Computed values

Task: estimate the LDA result for TiTe (P$\bar{6}$m2).
Answer: DOS within ~0.4 eV of E$_{F}$ 0.616 states/eV per atom